Simulation summary

FeAlF5 (Immm); DFT (r2SCAN); calculated band gap E_g 1.45 eV
Ta3Li2 (I4/mmm); hybrid DFT (HSE06); single-crystal elastic constant C33 67.34 GPa; single-crystal elastic constant C44 18.95 GPa; Hill-averaged Poisson ratio 0.294; aggregate compressional wave velocity V_P 3.124 km/s; shear sound speed (polycrystalline) 1.688 km/s; Debye temperature from elastic wave velocities 216.3 K
In5GaP4Sb2 (P3m1); r²SCAN+rVV10; V/N 27.4 A^3/atom
RuNiMgGa (F-43m); HISS; D(E) averaged from about 0.2 eV below to about 0.2 eV above E_F 0.258 states/eV per atom; average electron speed at the Fermi level 8.691 10⁵ m/s; arithmetic mean of the Voigt and Reuss shear moduli 99.58 GPa; Young's modulus (Voigt–Reuss–Hill average) 249.4 GPa; single-crystal elastic constant C11 278.0 GPa; single-crystal elastic constant C12 112.7 GPa
ZrTeS4 (C2/m); rev-vdW-DF2; lowest ω_opt(Γ) (< 0 if imaginary) 43.36 1/cm
Y2NiGa (P4/mmm); hybrid DFT (HSE06); calculated band gap E_g 0.00 eV
Sn2Sc2S5 (P-3m1); rVV10; E_form -1.33 eV per atom
CuCdAlS3 (Cm); r²SCAN+D3(BJ)-ATM; m_e* 0.21 mₑ